Q: What does r²SCAN+U give for hematophanite (Fe3Pb4O8Cl)?
A: The density is 8.14 g/cm³ and the energy above competing phases is 19 meV/atom.
In experiments on it, the density is 7.7 g/cm³ (hematophanite).

Q: What does r2SCAN give for Al4CaLi in F-43m?
A: The volume is 19.9 Å³/atom.

Q: What does r2SCAN give for AgLuSe2 in P212121?
A: The density is 7.65 g/cm³, the energy above competing phases is 6 meV/atom and the cohesive energy is 4.42 eV/atom.
Experimentally, it has a density of 7.64 g/cm³ (orthorhombic, AgErSe2 type, X-ray density).

Q: What does r²SCANh give for BaZnOS (barium zinc oxysulfide) in Cmcm?
A: The calculated least direct gap is 3.70 eV, the density is 5.35 g/cm³ and the energy above competing phases is -12 meV/atom.

Q: What does r2SCAN give for Hf3Co4NiB2 in P4/mbm?
A: The formation energy is -0.49 eV/atom.

Task: estimate the a test of r²SCAN's magnetic order (no splitting calculated) result for KV2H5 in C2/m.
Answer: mean altermagnetic splitting in HSE06 0.000 eV

Task: estimate the r²SCAN+rVV10 result for cooperite (platinum monosulfide).
Answer: formation energy -0.52 eV/atom
In the lab, it shows a formation enthalpy of -81.6 kJ/mol, or -0.423 eV/atom (cooperite).

Q: What does r²SCAN+rVV10 give for LaCuOS (lanthanum copper oxysulfide) in P4/nmm?
A: The density is 6.25 g/cm³, the energy above competing phases is -29 meV/atom and the cohesive energy is 5.87 eV/atom.
In experiments on it, the density is 6.14 g/cm³ (measured density).